A neutral Fe-site vacancy in Ba3TiFe2O9 (P-3m1) (supercell size: 30 atoms) was studied in PBE0 (remark: doubtful), where its calculated largest gap near EF equals 0.397 eV and its calculated gap between the highest occupied and lowest unoccupied levels equals 0.000 eV.
Within PBEsol+D3(BJ), an atomically thin sheet of P2S3 (Pmn21) (4 monolayers) is found to have an ionisation energy of 6.05 eV.
Sc3RhGaAl2SnGe (Pm) was studied in N12 (remark: doubtful: it includes the strain energy of another functional's geometry), where its energy relative to the composition-weighted average of Sc3RhGaAl2Ge2 and Sc3RhGaAl2Sn2 in their Amm2 forms equals 6.721 meV atom⁻¹.
Within PBEsol, FeCu2Al4 (I4/mmm) is found to have a density of states N(E) averaged over approximately EF ± 0.4 eV of 0.469 states/eV per atom.
A sheet of MgV2O2F8 (C2/m) (2 layers) was studied in LDA, where its ionisation energy equals 9.94 eV.
the (010) MgSnPAs surface (Cc) (4.2 Å thick layer) was studied in PBEsol, where its ionisation energy equals 5.57 eV.
the (010) Rb2LiAs surface (Cmcm) (12.3 Å thick layer) was studied in PBEsol (remark: doubtful), where its workfunction equals 2.61 eV.
the (100) Sc4Ga2O surface (I4/mmm) (8.4 Å thick layer) was studied in r²SCAN, where its workfunction equals 3.05 eV.